Calculated properties

RPBE//rev-vdW-DF2 run on CH2NH2 adsorbate on the Hf/N-terminated HfN(100) facet (remark: the same calculation in rev-vdW-DF2 missed its lab check; the program warned about an electronic state) finished: formation energy E_f with respect to gaseous CH4, NH3 and H2 = 0.85 eV
optB88-vdW//rev-vdW-DF2 run on CH adsorbed on the Rh (211) facet (remark: the same calculation in rev-vdW-DF2 missed its lab check) finished: reaction energy of formation from gaseous CH4 and gaseous H2 = 0.65 eV
r²SCAN run on near-interface oxygen vacancy in a-Al2O3/a-InGa3Zn2O8, at a depth of 1.2 Å in amorphous Al2O3 from interface 2, 3-fold coordinated by Al, EF = E_VBM of a-InGa3Zn2O8, relative to molecular O2 (remark: one site in one model; not checked against measurements) finished: formation energy (q = 0) = 6.55 eV
optB88-vdW//rev-vdW-DF2 run on AlClF adsorbate on Al-terminated γ-TiAl (110) (remark: the same calculation in rev-vdW-DF2 missed its lab check) finished: formation energy ΔEf with respect to solid aluminum and gaseous HCl, HF and H2 = -4.00 eV
optB86b-vdW on r²SCAN geometries run on NTa [P-6m2], neutral Ta-site vacancy, chemical potentials bounded by the elemental phases or spontaneous vacancy formation, competing compounds not considered (remark: not checked against measurements) finished: formation energy under Ta-rich conditions = 3.66 eV, formation energy under N-rich conditions = 0.99 eV
rev-vdW-DF2 run on adsorbed CH2NC on Si-terminated CoSi2(111) (remark: this method missed its lab check) finished: formation energy E_f with respect to gaseous CH4, NH3 and H2 = 3.47 eV
optB88-vdW//rev-vdW-DF2 run on Cu(vtms) adsorbed on Cu(111), vtms: vinyltrimethylsilane, SiC5H12 (remark: the same calculation in rev-vdW-DF2 missed its lab check) finished: formation energy ΔEf with respect to solid copper and gaseous CH4, SiH4 and H2 = 2.45 eV
r²SCAN+rVV10//rev-vdW-DF2 run on atomic H adsorbed on Mo(110) precovered with 1.7 (CH3)3CN per nm², 1.75 nm² cell (remark: the same calculation in rev-vdW-DF2 missed its lab check on clean surfaces) finished: ΔE_form, H2(g) reference = -0.88 eV
HSE run on interstitial molecular N2 in amorphous In2O3, EF = E_CBM, with respect to N2(g), site bordering a void, geometry at charge 0: N2 molecule, both N atoms without metal bonds (remark: a learned potential made the glass; not checked against measurements; without dispersion; one site in one model) finished: defect formation energy, q = 0 = 1.41 eV
r²SCAN+rVV10//rev-vdW-DF2 run on CH3C(CH)(CH3)NH2 adsorbed on Ru(0001) (remark: the same calculation in rev-vdW-DF2 missed its lab check) finished: formation energy E_f with respect to gaseous CH4, NH3 and H2 = 1.95 eV
DD-PBE0 run on low-density amorphous InGaZnO4 (5.53 g/cm³) containing one interstitial N2 molecule, void-adjacent site average, EF = E_CBM, vs. N2(g) (remark: a learned potential made the glass; not checked against measurements; without dispersion) finished: defect formation energy, q = 0 = 0.56 eV
HSE06 (relaxed in HSE06) run on H_O in a-InZnO (In:Zn = 1:1), site-averaged, Fermi level at the conduction band minimum (n-type limit), ½O2 and ½H2 references (remark: a learned potential made the glass; not checked against measurements; some of its traps are shallow in r2SCAN, and may ionise in a larger cell) finished: defect formation energy, q = -1 = 4.60 eV
HSE run on interstitial N2 in amorphous Ga-Zn-O (Ga:Zn = 1:5), located by a void, where at net charge 0 it sits as N2 in molecular form, one N free of metal bonds and the other forming a 2.39 Å Zn–N bond, electron chemical potential at the CBM, referred to gaseous N2 (remark: a learned potential made the glass; not checked against measurements; without dispersion; one site in one model) finished: defect formation energy, q = 0 = 0.73 eV
rev-vdW-DF2 run on cyclo[CCHCHCHCH] adsorbed on Ni/Si-terminated NiSi(010) (axes b < a < c) (remark: this method missed its lab check) finished: reaction energy of formation from gaseous CH4 and gaseous H2 = 4.95 eV
r²SCAN run on near-interface oxygen vacancy in a-Al2O3/a-In3GaZn2O8, distance to interface 2 = 2.8 Å, in a-In3GaZn2O8, neighbors 1 × Ga, 1 × In, 1 × Zn, EF − E_VBM(a-In3GaZn2O8) = 0, μ from the O2 molecule (remark: one site in one model; includes a wider rearrangement of the stack; not converged with the cell's size; a lower structure may be missing; not checked against measurements) finished: formation energy (q = +2) = 0.09 eV
r²SCAN+rVV10//rev-vdW-DF2 run on Ti(CH3) adsorbed on Si-terminated C54-TiSi2(111) (remark: the same calculation in rev-vdW-DF2 missed its lab check) finished: E_form (ref. Ti(s), CH4(g), H2(g)) = -0.17 eV